Simulation summary

Task: estimate the r2SCAN+rVV10 result for the band of the Si-O stretch of OH bonded to Hf and Si (mixed with the torsion of OH bonded to Si; 2 modes per cell) at the reacting site before the step Hf-O-H* + SiH(NMe2)3 → Hf-O-SiH(NMe2)2* + HNMe2 (earlier: HfCl4 binds at O-H and loses Cl as HCl, then H2O replaces the grafted group's Cl with OH, releasing HCl (three times)) on α-cristobalite SiO2(101) with 4.9 single silanols per nm² (1.6 nm² cell).
Answer: mean bond distance of the stretching bonds 1.668 Å, Cartesian force constant of the bonded pair projected onto the bond axis 19.9 eV/Å² and band composition (share of the assigned motion) 47 %

Task: estimate the DFT-PBEsol result for the band of the symmetric C-H stretch of CH3 bonded to C (3 modes per cell) at the reacting site before the step O-H* + O-SiH2(NHtBu)* → (O)2SiH2* + tBuNH2 (earlier: SiH2(NHtBu)2 binds at O-H and loses NHtBu as tBuNH2) on amorphous InGaZnO4 with 6.9 OH/nm² (computational cell 1.2 nm² in area) (remark: one small patch, and a learned potential made the glass).
Answer: mean bond distance of the stretching bonds 1.105 Å